First-principles data

HISS predicts that the (100) surface of BaPt2GeBi (P21/m) (4.8 Å film) (remark: doubtful) has a density of electronic states g(E) within roughly 0.2 eV on either side of the Fermi level of 0.666 states/eV per atom.
BEEF-vdW gives Pd-site Cd in intermetallic TiPdAu6 (C2/m) (1 out of 4) a density of electronic states g(E) within roughly 0.4 eV on either side of the Fermi level of 0.577 states/eV per atom.
HSE06 predicts that the (11-20) face of calcium iridium oxide (CaIr2O6) (P-31m) (7.9 Å thick film) (remark: doubtful: this k-mesh is coarse for a metal) has a valence band maximum below the vacuum level of 6.0 eV.
LDA gives the (0 0 1) face of scandium indium nitride (Sc2InN3) (Cmcm) (4.5 Å thick film) a computed minimum direct band gap of 1.537 eV.
LDA gives Fe-site Sc in tetragonal FeSi2 (25% Sc doping) a density of electronic states g(E) within roughly 0.4 eV on either side of the Fermi level of 0.717 states/eV per atom, a spin polarization near the Fermi level of 15.56 %, a net spin magnetisation per cell of 3.017 Bohr magnetons and a largest local spin magnetic moment μ_spin of 0.847 Bohr magnetons.
PBEsol predicts that yttrium scandium aluminum oxide (YScAl2O6) (Pmn21) has a formation energy of -3.4 eV atom⁻¹.
vdW-DF3-opt1 predicts that a (0 1 0)-oriented Pb4SSeTe2 surface (Cm) (11.0 Å thick film) has a valence band maximum below the vacuum level of 4.8 eV.
PBEsol predicts that a (1 0 0)-oriented intermetallic TiRh2Al surface (I4/mmm) (8.2 Å thick film) has an E_vac − EF of 4.5 eV.
HSE06+D3(BJ) gives HfSn3S2Se6 (Pm) a computed largest spacing between adjacent energy levels near the Fermi level of 0.398 eV and a computed energy gap between occupied and unoccupied states of 0.398 eV.
optB86b-vdW predicts that Cu substituting for Ni in V2NiSi2 (C2/m) (1 in 6) (remark: doubtful: it includes the strain energy of another functional's geometry) has a substitutional energy of 1.1 eV.
EV93 predicts that Cr substituting for Ni in NiTa2O6 (P42/mnm) (1 in 4) (remark: doubtful: the moment doesn't fit the electron count, so bands are partly filled on this k-mesh) has a net spin magnetisation per cell of 8.311 Bohr magnetons and a largest local spin magnetic moment μ_spin of 2.883 Bohr magnetons.
HSE12s gives the (0 0 1) face of copper tantalum oxide (CuTa2O6) (P-1) (17.8 Å thick film) (remark: not the ground state; doubtful: it includes the strain energy of another functional's geometry) an E_surf of 1.4 J/m2.